DFT results

compound; space group; case; theory; remark; result
TiNb5; C2/m, No. 12; substitutional tungsten impurity at the titanium site, site fraction 1/4; r²SCAN+SOC; -; DOS within ~0.4 eV of E_F 1.358 states/eV per atom
Co2NiCuAl4; P4/mmm, No. 123; neutral vacant cobalt site, 32-atom host supercell, chemical potentials taken from the elemental phases; BEEF-vdW; doubtful: it includes the strain energy of another functional's geometry; formation enthalpy 0.99 eV
ScZr4Cu; P4/mmm; -; DFT (r2SCAN); -; "lattice parameter along the a axis 3.208 Å; cell parameter along the c axis 12.52 Å; density ρ 6.099 g/cm^3; average distance from each atom to its closest neighbor 3.008 Å; shortest interatomic distance 2.843 Å"
BaMn2Sn2; I4/mmm, No. 139; neutral vacant barium site, periodic cell with 25 atoms; DFT (r2SCAN); -; "DOS within ~0.4 eV of E_F 0.345 states/eV per atom; total spin magnetic moment of the cell 0.000 μ_B; max. atomic spin moment m_s 3.969 μ_B"
YRuO4; P2_1/c, No. 14; (001) facet, 10.8 Å thick; DFT (PBEsol); -; calculated band-gap energy 0.00 eV
Y6AsN2S2; C2/m, No. 12; -; SevenNet-0 (machine-learned potential); -; "G_H 39.49 GPa; E_Hill 101.5 GPa; Voigt-Reuss-Hill Poisson ratio ν_VRH 0.284; polycrystalline longitudinal sound velocity 5.059 km/s; transverse acoustic velocity v_T in polycrystalline form 2.777 km/s; elastic Debye temperature θ_D 336.0 K"
Nb3MoRu; Cmcm, No. 63; (010) facet, 16.1 Å thick; PET-OMat-S (machine-learned potential); -; surface energy γ 2.73 J/m2
BaNiGa3; I4mm, No. 107; -; PBEsol+DMFT; -; calculated band-gap energy 0.00 eV
Y2PdGa7; C222, No. 21; -; r²SCAN+rVV10+SOC; -; DOS within ~0.4 eV of E_F 0.285 states/eV per atom
BaCaZn; P4/mmm; (110) surface, 8.2 Å film; DFT (PBEsol); -; surface energy γ 0.49 J/m2
In3Ga2PAs4; Cm, No. 8; -; SevenNet-l3i5 (machine-learned potential); -; softest optical mode frequency at q = 0 (negative if unstable) 55.84 cm^-1
Hf3ZrS5Se3; P3m1, No. 156; neutral sulfur-on-selenium antisite (site 3 of 3), 36-atom host supercell, chemical potentials taken from the elemental phases; rVV10; -; formation enthalpy -0.63 eV
HInO2; P2_13, No. 198; neutral vacant hydrogen site, 64-atom host supercell, chemical potentials taken from the elemental phases; SevenNet-0 (machine-learned potential); -; formation enthalpy 2.19 eV
matlockite-type GdOCl; -; (100) facet, 5.8 Å thick; DFT (PBEsol); -; calculated band-gap energy 2.48 eV
Rb4PtAs2; R-3m, No. 166; -; DFT (r2SCAN); -; DOS within ~0.4 eV of E_F 0.695 states/eV per atom
LaIr2Ge; I4_1/amd, No. 141; neutral lanthanum-on-iridium antisite (site 2 of 3), periodic cell with 32 atoms; optPBE-vdW; -; DOS within ~0.4 eV of E_F 0.436 states/eV per atom
Fe2MnGeN; I4/mcm, No. 140; -; WC; not the ground state; "DOS within ~0.2 eV of E_F 0.816 states/eV per atom; degree of spin polarisation around E_F 25.73 %; max. atomic spin moment m_s 1.061 μ_B"
MgPd2; Pnma, No. 62; -; HISS; -; DOS within ~0.4 eV of E_F 0.165 states/eV per atom
Th2S2SeH2; -; substitutional bismuth impurity at the selenium site in a sheet, site fraction 1/4; DFT (PBEsol); -; calculated largest spacing between adjacent energy levels near the Fermi level 2.134 eV
Mn3Rh; -; (111) film, about 8 Å thick; optPBE-vdW; -; DOS within ~0.2 eV of E_F 1.375 states/eV per atom
In2AlSb3; Imm2, No. 44; -; hybrid DFT (HSE06); -; "lattice parameter along the a axis 4.538 Å; unit cell dimension b 13.60 Å; cell parameter along the c axis 6.415 Å; density ρ 5.216 g/cm^3; average distance from each atom to its closest neighbor 2.725 Å; shortest interatomic distance 2.669 Å"
1T-TiSe2; -; substitutional molybdenum impurity at the titanium site, site fraction 1/9; vdW-DF-C09; doubtful: it includes the strain energy of another functional's geometry; substitution energy 2.61 eV
Ba3GaO5; I4/mcm, No. 140; substitutional fluorine impurity at the oxygen site (14-fold site), site fraction 1/20; DFT (PBEsol); -; DOS within ~0.4 eV of E_F 0.938 states/eV per atom
TiSn3S8; P-3m1, No. 164; substitutional selenium impurity at the sulfur site (site 3 of 4), site fraction 1/24; r²SCAN+D3(BJ); -; "lattice parameter along the a axis 3.610 Å; cell parameter along the c axis 23.59 Å; average distance from the impurity site to the 3 nearest atoms 2.663 Å; lattice volume change on a per-atom basis 0.669 %"